First-principles data

optB86b-vdW run on bilayer of GaSe-type Ga2SSe (S-Ga-Ga-Se from the bottom) on H-MoTe2 in AbA BccB stacking, site order bottom to top, uppercase = anion, coherently strained layers (remark: not checked against measurements) finished: potential step (top vacuum minus bottom vacuum) = 218.0 mV, interlayer shear mode of rigid layers = 16.0 cm⁻¹, wavenumber of the rigid-layer breathing mode = 25.9 cm⁻¹
HSE06-D3(BJ) on r2SCAN+rVV10 geometries run on bilayer of GaSe-type GaInS2 (S-In-Ga-S from the bottom) on SnSe2 in AbC CaaC stacking, site order bottom to top, uppercase = anion, coherently strained layers (remark: not checked against measurements) finished: potential step (top vacuum minus bottom vacuum) = 365.3 mV
optB86b-vdW run on AbC CbA-stacked SnSSe/PtSe₂ heterobilayer with SnSSe on top, ordered Se-Sn-S from the bottom, site order bottom to top, uppercase = anion, coherently strained layers (remark: not checked against measurements) finished: potential step (top vacuum minus bottom vacuum) = -297.3 mV
HSE06-D3(BJ) on r2SCAN+rVV10 geometries run on a bilayer of α-In2Se3-type In2S3 (fourfold side down) on α-In2Se3-type In2S3 (fourfold side up) in AcBbA BcCaB stacking, under a vertical pressure of 2 GPa, sites lettered from the bottom, anions in capitals (remark: not checked against measurements; a layer's own planes slip at some shifts, so it may keep its form only by symmetry) finished: potential step (top vacuum minus bottom vacuum) = 32.4 mV
rev-vdW-DF2 run on a parallel bilayer of GaSe-type GaTe in AbbA BccB stacking, sites lettered from the bottom, anions in capitals (remark: not checked against measurements) finished: potential step (top vacuum minus bottom vacuum) = -50.8 mV, interlayer shear mode of rigid layers = 12.8 cm⁻¹, wavenumber of the rigid-layer breathing mode = 21.6 cm⁻¹, V_top − V_bottom (mean electrostatic potential at each layer's atoms) = -52.6 mV
optB86b-vdW run on HfSSe on ZrS₂ with the Se plane at the interface (Se-Hf-S upward), midway between AbC AbC and AbC BcA stacking, site order bottom to top, uppercase = anion, coherently strained layers (remark: not checked against measurements) finished: potential step (top vacuum minus bottom vacuum) = 59.9 mV
rev-vdW-DF2 run on SnS₂-supported SnSSe layer (S-Sn-Se bottom to top) in AbC BcA registry, site order bottom to top, uppercase = anion, coherently strained layers (remark: not checked against measurements) finished: potential step (top vacuum minus bottom vacuum) = 330.2 mV, interlayer shear mode of rigid layers = 15.9 cm⁻¹, wavenumber of the rigid-layer breathing mode = 30.8 cm⁻¹
rev-vdW-DF2 run on parallel bilayer of H-WTe2 on SnS2 in AbC BcB stacking, site order bottom to top, uppercase = anion, coherently strained layers (remark: not checked against measurements; rough, as the gap is nearly or fully closed) finished: potential step (top vacuum minus bottom vacuum) = 378.6 mV, interlayer shear mode of rigid layers = 18.7 cm⁻¹, wavenumber of the rigid-layer breathing mode = 29.8 cm⁻¹
optB86b-vdW run on ZnBr₂ (CdI₂ type) on ZrSe₂ as a parallel bilayer in the eclipsed AbC AbC stacking, site order bottom to top, uppercase = anion, coherently strained layers (remark: not checked against measurements) finished: potential step (top vacuum minus bottom vacuum) = 115.5 mV, interlayer shear mode of rigid layers = 15.8 cm⁻¹, wavenumber of the rigid-layer breathing mode = 30.4 cm⁻¹
HSE06-D3(BJ) on r2SCAN+rVV10 geometries run on bilayer of GaSe-type Ga2SSe (S-Ga-Ga-Se from the bottom) in AbbA BaaB stacking, stacking order: bottom → top, anions: uppercase (remark: not checked against measurements) finished: potential step (top vacuum minus bottom vacuum) = 417.4 mV
optB86b-vdW run on pair of identically oriented GaSe monolayers stacked as AbbA BccB, vertical pressure Pz = 4 GPa, site labels in bottom-up order, uppercase anions (remark: not checked against measurements) finished: potential step (top vacuum minus bottom vacuum) = -50.9 mV, interlayer shear mode of rigid layers = 24.5 cm⁻¹, wavenumber of the rigid-layer breathing mode = 44.5 cm⁻¹, V_top − V_bottom (mean electrostatic potential at each layer's atoms) = -52.6 mV
rev-vdW-DF2 run on bilayer of GaSe-type Ga2SSe (S-Ga-Ga-Se from the bottom) on HfS2 in AbC BaaB stacking, site order bottom to top, uppercase = anion, coherently strained layers (remark: not checked against measurements) finished: potential step (top vacuum minus bottom vacuum) = 210.0 mV, interlayer shear mode of rigid layers = 12.6 cm⁻¹, wavenumber of the rigid-layer breathing mode = 28.5 cm⁻¹